monoclinic In3GaP3Sb (Cm), -1.5% [010] uniaxial strain | DFT-r2SCAN | lattice constant a 13.95 Å | lattice constant b 4.137 Å | lattice constant c 7.358 Å | density 4.985 g/cm³ | mean distance to the nearest neighbour 2.508 Å | shortest distance from P to its first shell of neighbours 2.387 Å